Relaxed structures from a DFT study of the reaction O-HfCl3* + H2O → O-HfCl2(OH)* + HCl (co-reactant's ligand exchange; following O-H* + HfCl4 → O-HfCl3* + HCl; the grafted Hf is bonded to one O and one OH of the surface) on amorphous InGaZnO4 with 6.9 OH per nm²

They can include metastable forms and reference structures, such as a clean host or a free molecule. Learned potentials proposed many of the starting structures, and made any amorphous part.

A slab (Cl2Ga12H14HfIn12O56Zn12), relaxed in r2SCAN+rVV10 with the first 49 atoms held:
109
Lattice="10.829 0 0 0.3179 10.7511 0 0 0 27.5" pbc="T T F"
H 6.159 1.301 6.038
H 9.985 6.903 6
O 6.706 1.677 6.732
H 1.831 8.44 6.737
O 10.09 6.826 6.95
O 8.868 9.608 7.05
H 6.772 5.285 7.134
O 2.513 8.651 7.381
H 3.297 10.146 7.561
Zn 3.717 7.121 7.902
Zn 6.086 3.032 8.03
O 6.423 4.947 7.963
O 2.601 5.678 8.016
In 7.698 0.346 8.124
Zn 0.766 6.134 8.088
Ga 9.493 8.29 8.071
O 3.888 10.652 8.162
O 5.386 7.717 8.442
O 4.489 2.702 9.114
O 0.259 7.92 9.051
O 1.716 3.176 9.243
Zn 1.709 9.127 9.236
Ga 4.83 9.322 9.173
O 7.258 2.042 9.269
In 2.622 1.39 9.402
H 9.552 5.044 9.396
O 10.501 5.272 9.447
O 6.345 10.305 9.376
O 8.415 7.617 9.45
In 3.377 4.463 9.578
In 6.727 6.307 9.645
O 9.246 10.389 9.787
O 0.994 0.127 9.881
O 3.435 8.629 10.243
In 5.629 1.426 10.6
O 8.09 4.944 10.619
O 4.987 5.459 10.582
Ga 10.218 0.599 10.681
O 9.913 2.411 10.734
Zn 8.079 2.971 10.749
In 10.23 7.105 10.838
In 7.68 9.351 10.783
In 0.573 3.853 10.89
O 3.678 0.929 11.12
O 2.184 5.177 11.183
Zn 4.381 7.154 11.381
O 6.287 7.765 11.385
O 6.467 2.804 11.964
Zn 2.419 8.977 11.968
O 0.568 8.502 11.886
O 6.625 0.121 11.959
O 10.431 5.547 12.217
O 1.521 2.399 12.334
Zn 5.7 4.598 12.269
Ga 8.689 5.016 12.415
O 8.785 8.322 12.39
O 10.031 0.344 12.552
Ga 2.9 1.237 12.796
O 3.225 7.333 12.857
Ga 10.268 9.32 13.09
O 8.936 3.352 13.17
O 7.173 5.721 13.191
Ga 7.142 7.586 13.178
In 2.227 5.439 13.264
O 2.855 10.231 13.314
In 6.424 1.252 13.613
O 4.207 4.67 13.57
In 10.732 2.17 13.659
O 4.328 1.705 13.912
O 5.836 8.718 13.898
Zn 3.992 8.603 14.089
O 0.918 4.085 14.634
Ga 4.671 3.343 14.705
O 1.281 6.659 14.778
O 6.493 3.007 14.929
Ga 8.264 3.448 14.91
O 10.701 9.569 14.882
O 1.358 1.33 15.008
Zn 1.807 10.21 15.021
O 7.136 0.018 15.134
O 7.946 7.829 15.056
H 1.866 7.272 15.261
O 9.35 2.027 15.377
Ga 6.688 9.155 15.485
O 9.073 4.946 15.569
Zn 8.954 0.169 15.659
Ga 10.983 5.464 15.75
O 2.965 8.774 15.733
O 3.707 3.486 16.287
Ga 8.379 6.529 16.266
In 1.643 2.824 16.37
H 3.707 8.95 16.353
H 10.023 2.178 16.733
H 3.799 4.334 16.737
Zn 10.629 8.633 16.662
O 10.13 6.851 16.8
O 5.548 8.931 16.871
O 1.182 4.743 17.211
H 5.808 8.106 17.315
O 6.969 6.421 17.394
O 9.766 10.308 17.425
O 10.684 2.155 17.509
H 2.169 9.092 17.792
O 1.24 9.307 17.903
H 0.729 4.772 18.06
Cl 2.522 1.154 18.215
H 7.167 5.983 18.226
Hf 0.068 0.363 18.408
Cl 10.296 0.484 20.664

A slab (Cl2Ga12H14HfIn12O56Zn12), relaxed in r2SCAN+rVV10 with the first 49 atoms held:
109
Lattice="10.829 0 0 0.3179 10.7511 0 0 0 27.5" pbc="T T F"
H 6.159 1.301 6.038
H 9.985 6.903 6
O 6.706 1.677 6.732
H 1.831 8.44 6.737
O 10.09 6.826 6.95
O 8.868 9.608 7.05
H 6.772 5.285 7.134
O 2.513 8.651 7.381
H 3.297 10.146 7.561
Zn 3.717 7.121 7.902
Zn 6.086 3.032 8.03
O 6.423 4.947 7.963
O 2.601 5.678 8.016
In 7.698 0.346 8.124
Zn 0.766 6.134 8.088
Ga 9.493 8.29 8.071
O 3.888 10.652 8.162
O 5.386 7.717 8.442
O 4.489 2.702 9.114
O 0.259 7.92 9.051
O 1.716 3.176 9.243
Zn 1.709 9.127 9.236
Ga 4.83 9.322 9.173
O 7.258 2.042 9.269
In 2.622 1.39 9.402
H 9.552 5.044 9.396
O 10.501 5.272 9.447
O 6.345 10.305 9.376
O 8.415 7.617 9.45
In 3.377 4.463 9.578
In 6.727 6.307 9.645
O 9.246 10.389 9.787
O 0.994 0.127 9.881
O 3.435 8.629 10.243
In 5.629 1.426 10.6
O 8.09 4.944 10.619
O 4.987 5.459 10.582
Ga 10.218 0.599 10.681
O 9.913 2.411 10.734
Zn 8.079 2.971 10.749
In 10.23 7.105 10.838
In 7.68 9.351 10.783
In 0.573 3.853 10.89
O 3.678 0.929 11.12
O 2.184 5.177 11.183
Zn 4.381 7.154 11.381
O 6.287 7.765 11.385
O 6.467 2.804 11.964
Zn 2.419 8.977 11.968
O 0.551 8.531 11.851
O 6.557 0.069 11.982
O 10.43 5.544 12.198
O 1.533 2.361 12.274
Zn 5.692 4.579 12.277
Ga 8.705 4.999 12.425
O 10 0.359 12.537
O 8.743 8.305 12.452
Ga 2.918 1.224 12.832
O 3.287 7.356 12.891
Ga 7.084 7.541 13.072
Ga 10.244 9.338 13.059
O 8.94 3.339 13.175
O 7.199 5.719 13.212
In 2.264 5.443 13.272
O 2.98 10.176 13.317
In 6.5 1.254 13.622
In 10.768 2.204 13.64
O 4.24 4.66 13.599
O 4.391 1.7 13.895
O 5.984 8.419 14.222
Zn 4.088 8.591 14.188
O 0.997 4.052 14.598
Ga 4.73 3.323 14.723
O 1.198 6.66 14.683
O 10.706 9.541 14.814
O 1.455 1.307 14.866
O 6.558 2.995 14.927
Ga 8.323 3.467 14.948
Zn 1.776 10.181 14.948
H 1.748 7.333 15.144
O 7.625 10.739 15.072
O 9.441 2.069 15.399
O 9.155 4.989 15.51
O 2.787 8.664 15.636
Zn 9.106 0.217 15.686
Ga 6.867 9.176 15.675
Ga 0.249 5.423 15.76
O 8.298 8.056 15.872
In 1.721 2.734 16.339
O 3.807 3.342 16.325
Zn 10.261 8.502 16.463
H 3.125 8.729 16.541
Ga 8.497 6.364 16.598
H 3.891 4.159 16.83
H 10.103 2.219 16.868
O 5.537 9.264 16.901
O 10.308 6.694 16.989
O 1.384 4.695 17.133
O 10.198 10.251 17.342
O 7.087 5.705 17.478
O 10.816 2.174 17.561
H 5.793 9.667 17.734
H 3.049 0.666 17.828
O 2.223 1.155 17.791
H 6.535 6.401 17.847
H 1.005 4.821 18.01
Hf 0.386 0.369 18.446
Cl 2.006 9.066 18.704
Cl 10.443 0.755 20.621

A slab (Cl2Ga12H14HfIn12O56Zn12), relaxed in r2SCAN+rVV10 with the first 49 atoms held:
109
Lattice="10.829 0 0 0.3179 10.7511 0 0 0 27.5" pbc="T T F"
H 6.159 1.301 6.038
H 9.985 6.903 6
O 6.706 1.677 6.732
H 1.831 8.44 6.737
O 10.09 6.826 6.95
O 8.868 9.608 7.05
H 6.772 5.285 7.134
O 2.513 8.651 7.381
H 3.297 10.146 7.561
Zn 3.717 7.121 7.902
Zn 6.086 3.032 8.03
O 6.423 4.947 7.963
O 2.601 5.678 8.016
In 7.698 0.346 8.124
Zn 0.766 6.134 8.088
Ga 9.493 8.29 8.071
O 3.888 10.652 8.162
O 5.386 7.717 8.442
O 4.489 2.702 9.114
O 0.259 7.92 9.051
O 1.716 3.176 9.243
Zn 1.709 9.127 9.236
Ga 4.83 9.322 9.173
O 7.258 2.042 9.269
In 2.622 1.39 9.402
H 9.552 5.044 9.396
O 10.501 5.272 9.447
O 6.345 10.305 9.376
O 8.415 7.617 9.45
In 3.377 4.463 9.578
In 6.727 6.307 9.645
O 9.246 10.389 9.787
O 0.994 0.127 9.881
O 3.435 8.629 10.243
In 5.629 1.426 10.6
O 8.09 4.944 10.619
O 4.987 5.459 10.582
Ga 10.218 0.599 10.681
O 9.913 2.411 10.734
Zn 8.079 2.971 10.749
In 10.23 7.105 10.838
In 7.68 9.351 10.783
In 0.573 3.853 10.89
O 3.678 0.929 11.12
O 2.184 5.177 11.183
Zn 4.381 7.154 11.381
O 6.287 7.765 11.385
O 6.467 2.804 11.964
Zn 2.419 8.977 11.968
O 0.549 8.533 11.854
O 6.556 0.068 11.981
O 10.428 5.542 12.196
O 1.533 2.358 12.27
Zn 5.693 4.579 12.276
Ga 8.703 4.997 12.427
O 9.998 0.359 12.538
O 8.74 8.303 12.458
Ga 2.919 1.222 12.833
O 3.294 7.359 12.893
Ga 7.077 7.541 13.069
Ga 10.24 9.34 13.062
O 8.938 3.337 13.181
O 7.197 5.719 13.21
In 2.272 5.443 13.27
O 2.983 10.174 13.317
In 6.512 1.254 13.621
In 10.766 2.208 13.636
O 4.244 4.658 13.601
O 4.398 1.697 13.893
O 5.996 8.411 14.241
Zn 4.095 8.595 14.194
O 0.999 4.052 14.587
Ga 4.737 3.318 14.722
O 1.201 6.661 14.67
O 10.695 9.531 14.82
O 1.449 1.302 14.856
O 6.565 2.992 14.93
Zn 1.769 10.175 14.942
Ga 8.329 3.476 14.959
O 7.662 10.721 15.04
H 1.746 7.337 15.133
O 9.455 2.087 15.418
O 9.154 5.017 15.49
O 2.779 8.659 15.63
Zn 9.123 0.231 15.696
Ga 0.254 5.427 15.746
Ga 6.856 9.2 15.695
O 8.258 8.079 16.03
In 1.726 2.729 16.326
O 3.809 3.342 16.322
Zn 10.252 8.512 16.49
H 3.119 8.734 16.534
Ga 8.514 6.353 16.644
H 3.875 4.17 16.813
O 5.463 9.441 16.831
H 10.122 2.23 16.908
O 10.33 6.696 16.987
O 1.389 4.693 17.118
O 10.229 10.266 17.349
O 7.176 5.577 17.539
O 10.849 2.178 17.585
H 3.081 0.636 17.743
O 2.255 1.13 17.749
H 5.718 9.606 17.742
H 1.006 4.814 17.994
H 6.679 6.188 18.089
Hf 0.432 0.363 18.449
Cl 2.034 9.049 18.709
Cl 10.517 0.752 20.635

A slab (Cl2Ga12H14HfIn12O56Zn12), relaxed in r2SCAN+rVV10 with the first 49 atoms held:
109
Lattice="10.829 0 0 0.3179 10.7511 0 0 0 27.5" pbc="T T F"
H 6.159 1.301 6.038
H 9.985 6.903 6
O 6.706 1.677 6.732
H 1.832 8.44 6.737
O 10.09 6.826 6.95
O 8.868 9.608 7.05
H 6.772 5.285 7.134
O 2.513 8.651 7.381
H 3.297 10.146 7.561
Zn 3.717 7.121 7.902
Zn 6.086 3.032 8.03
O 6.423 4.947 7.963
O 2.601 5.678 8.016
In 7.698 0.346 8.124
Zn 0.766 6.134 8.088
Ga 9.493 8.29 8.071
O 3.888 10.652 8.162
O 5.386 7.717 8.442
O 4.489 2.702 9.114
O 0.259 7.92 9.051
O 1.716 3.176 9.243
Zn 1.709 9.127 9.236
Ga 4.83 9.322 9.173
O 7.258 2.042 9.269
In 2.622 1.39 9.402
H 9.552 5.044 9.396
O 10.501 5.272 9.447
O 8.415 7.617 9.45
O 6.345 10.305 9.376
In 3.377 4.463 9.578
In 6.727 6.307 9.645
O 9.246 10.39 9.787
O 0.994 0.127 9.881
O 3.435 8.628 10.243
In 5.629 1.426 10.6
O 8.09 4.944 10.619
O 4.987 5.459 10.582
Ga 10.218 0.599 10.681
O 9.913 2.411 10.734
Zn 8.079 2.971 10.749
In 10.23 7.105 10.838
In 7.68 9.351 10.783
In 0.573 3.853 10.89
O 3.678 0.929 11.12
O 2.184 5.177 11.183
Zn 4.381 7.154 11.381
O 6.286 7.765 11.385
O 6.467 2.804 11.964
Zn 2.419 8.978 11.968
O 0.55 8.532 11.853
O 6.555 0.068 11.981
O 10.429 5.543 12.196
O 1.534 2.359 12.271
Zn 5.693 4.579 12.276
Ga 8.704 4.997 12.426
O 9.999 0.36 12.539
O 8.741 8.304 12.457
Ga 2.92 1.223 12.833
O 3.292 7.359 12.893
Ga 7.079 7.541 13.07
Ga 10.242 9.34 13.061
O 8.938 3.337 13.178
O 7.197 5.719 13.211
In 2.27 5.443 13.27
O 2.981 10.176 13.318
In 6.509 1.255 13.62
In 10.768 2.209 13.638
O 4.243 4.658 13.6
O 4.396 1.698 13.893
O 5.992 8.414 14.234
Zn 4.093 8.597 14.191
O 0.999 4.053 14.589
Ga 4.735 3.32 14.722
O 1.202 6.662 14.674
O 10.698 9.533 14.819
O 1.449 1.304 14.862
O 6.563 2.994 14.928
Zn 1.771 10.177 14.946
Ga 8.327 3.474 14.955
O 7.652 10.728 15.049
H 1.749 7.336 15.138
O 9.451 2.084 15.414
O 9.155 5.011 15.49
O 2.783 8.663 15.634
Zn 9.12 0.228 15.69
Ga 0.252 5.426 15.748
Ga 6.859 9.194 15.687
O 8.27 8.072 15.981
In 1.725 2.73 16.332
O 3.808 3.341 16.322
Zn 10.254 8.509 16.484
H 3.125 8.737 16.537
Ga 8.508 6.356 16.627
H 3.881 4.165 16.819
H 10.116 2.23 16.898
O 5.484 9.389 16.851
O 10.322 6.694 16.988
O 1.391 4.695 17.12
O 10.219 10.262 17.346
O 7.15 5.602 17.513
O 10.839 2.179 17.579
H 5.749 9.682 17.727
H 3.069 0.644 17.773
O 2.244 1.138 17.765
H 1.013 4.821 17.997
H 6.633 6.231 18.023
Hf 0.415 0.365 18.449
Cl 2.021 9.055 18.711
Cl 10.487 0.754 20.631

A slab (Cl2Ga12H14HfIn12O56Zn12), relaxed in r2SCAN+rVV10 with the first 49 atoms held:
109
Lattice="10.829 0 0 0.3179 10.7511 0 0 0 27.5" pbc="T T F"
H 6.159 1.301 6.038
H 9.985 6.903 6
O 6.706 1.677 6.732
H 1.831 8.44 6.737
O 10.09 6.826 6.95
O 8.868 9.608 7.05
H 6.772 5.285 7.134
O 2.513 8.651 7.381
H 3.297 10.146 7.561
Zn 3.717 7.121 7.902
Zn 6.086 3.032 8.03
O 6.423 4.947 7.963
O 2.601 5.678 8.016
In 7.698 0.346 8.124
Zn 0.766 6.134 8.088
Ga 9.493 8.29 8.071
O 3.888 10.652 8.162
O 5.386 7.717 8.442
O 4.489 2.702 9.114
O 0.259 7.92 9.051
O 1.716 3.176 9.243
Zn 1.709 9.127 9.236
Ga 4.83 9.322 9.173
O 7.258 2.042 9.269
In 2.622 1.39 9.402
H 9.552 5.044 9.396
O 10.501 5.272 9.447
O 6.345 10.305 9.376
O 8.415 7.617 9.45
In 3.377 4.463 9.578
In 6.727 6.307 9.645
O 9.246 10.389 9.787
O 0.994 0.127 9.881
O 3.435 8.629 10.243
In 5.629 1.426 10.6
O 8.09 4.944 10.619
O 4.987 5.459 10.582
Ga 10.218 0.599 10.681
O 9.913 2.411 10.734
Zn 8.079 2.971 10.749
In 10.23 7.105 10.838
In 7.68 9.351 10.783
In 0.573 3.853 10.89
O 3.678 0.929 11.12
O 2.184 5.177 11.183
Zn 4.381 7.154 11.381
O 6.287 7.765 11.385
O 6.467 2.804 11.964
Zn 2.419 8.977 11.968
O 0.558 8.523 11.857
O 6.562 0.073 11.982
O 10.432 5.542 12.202
O 1.527 2.365 12.28
Zn 5.696 4.585 12.27
Ga 8.704 4.995 12.425
O 8.756 8.31 12.426
O 10.004 0.356 12.537
Ga 2.911 1.227 12.824
O 3.267 7.352 12.884
Ga 7.11 7.548 13.088
Ga 10.251 9.335 13.057
O 8.938 3.328 13.165
O 7.201 5.72 13.21
In 2.245 5.449 13.273
O 2.964 10.184 13.317
In 6.452 1.247 13.622
In 10.764 2.197 13.643
O 4.23 4.674 13.577
O 4.362 1.718 13.904
O 5.952 8.463 14.156
Zn 4.069 8.576 14.183
O 0.976 4.052 14.61
Ga 4.715 3.35 14.714
O 1.182 6.651 14.711
O 10.711 9.573 14.815
O 1.455 1.317 14.886
O 6.534 2.989 14.925
Ga 8.302 3.43 14.929
Zn 1.79 10.193 14.957
O 7.219 0.015 15.122
H 1.732 7.325 15.17
O 9.435 2.05 15.397
O 9.115 4.946 15.509
O 8.313 7.989 15.515
O 2.785 8.668 15.64
Ga 6.876 9.133 15.623
Zn 9.044 0.21 15.662
Ga 0.193 5.414 15.763
In 1.717 2.748 16.341
O 3.768 3.444 16.297
Zn 10.233 8.477 16.391
Ga 8.41 6.387 16.46
H 3.108 8.708 16.55
H 3.868 4.267 16.789
H 10.15 2.116 16.859
O 10.202 6.69 16.954
O 5.746 8.911 17.014
O 1.274 4.668 17.165
O 6.906 5.957 17.321
O 9.988 10.194 17.343
O 10.874 2.021 17.539
H 6.403 6.759 17.518
H 5.671 9.663 17.609
Cl 2.679 0.938 17.997
H 0.884 4.782 18.038
Hf 0.234 0.183 18.46
Cl 1.612 8.735 18.607
O 10.402 0.521 20.21
H 9.672 0.407 20.815
